1. Al₄Ga₂₉In₃N₃₆ containing mercury as an impurity: HSE06 configuration-coordinate curves (equal parabolas), with PBE+U band edges corrected to HSE06 hole capture barrier 0.558 eV
2. tetragonal BaZrN₂ (barium zirconium nitride) [P4/nmm], (001) facet: r2SCAN+rVV10 surface energy γ 0.75 J m⁻²
3. tetragonal Ba₂Sr₂Mo₃O₁₀ (barium strontium molybdenum oxide) [I4/mmm]: r2SCAN+rVV10 mass per unit volume 6.45 g/cc, crystal binding energy relative to isolated atoms 5.98 eV per atom, density of states at the Fermi level 0.291 per eV per atom
4. hexagonal Sr₃Sb₂O₃ [P6₃]: r²SCAN mass per unit volume 4.81 g/cc, energy relative to competing phases 145 meV/atom, crystal binding energy relative to isolated atoms 4.46 eV per atom
5. tetragonal ReIrSi₃ (rhenium iridium silicide) [P4̄c2]: r²SCAN mean atomic volume 14.4 Å3/atom
6. V2MoO8 [Pmmn], (001) surface: band alignment in G0W0 (on r2SCAN's bands) G0W0 ionization potential 9.10 eV, one-shot GW electron affinity at the most stable facet 6.82 eV
7. tetragonal NpOTe [P4/nmm]: r²SCAN (remark: the magnetic order is undecided) max. atomic moment 2.83 μB, saturation magnetisation μ_0M_s 0.00 T, magnitude of the spin polarization at the Fermi level 0.0 %
8. hexagonal CsBr₂F [P6̄m2]: an optimally tuned hybrid (PBE-based) tuned short-range exact-exchange admixture 45.4 %, Wannier function spread (tuning orbital) 1.72 Å²
9. GaP with its cation plane in contact with +1% strained silicon: PBEsol absolute value of the barrier strain 0.926 %
10. tetragonal Na₃PS₄: r²SCAN ΔHf -1.06 eV per atom
11. 4H-SiC crystal grown in hydrogen (10^−1 bar, 2200 °C, anion share 1) with Al incorporated at 10^18.3 cm⁻³ and then heat-treated at 1200 °C: VASP (PBEsol with hybrid band edges) (remark: hydrogen from H2 or its compound with the anion, whichever gives it the lower chemical potential) base-10 logarithm of the hole concentration per cm³ 16.07, common logarithm of the compensating charge per cubic centimetre 15.12, log10 of the solid solubility limit in atoms/cm³ 20.36, thermodynamic supersaturation -1.58 eV
12. hexagonal KLiO₂ (potassium lithium oxide) [P6₃/mmc]: HSE06 computed band gap 3.47 eV
13. GaAs:Mg (N_Mg = 10^16.5 cm⁻³, T_growth = 800 °C, anion share = 0.05): VASP (PBEsol) base-10 logarithm of the hole concentration per cm³ 17.18, common logarithm of the compensating charge per cubic centimetre 12.37, log10 of the solid solubility limit in atoms/cm³ 19.35, thermodynamic supersaturation -0.747 eV
14. BaPd2P2 [P4/mmm]: r²SCAN mean atomic volume 20.9 Å3/atom
15. tetragonal K₄Ru₄Zn₂As₅ (potassium ruthenium zinc arsenide) [I4/mmm]: r2SCAN+rVV10 net magnetization 0.00 Bohr magnetons per atom
16. beta-ZnB₄O₇: r2SCAN+rVV10 mass per unit volume 4.07 g/cc, energy relative to competing phases -4 meV/atom, crystal binding energy relative to isolated atoms 6.38 eV per atom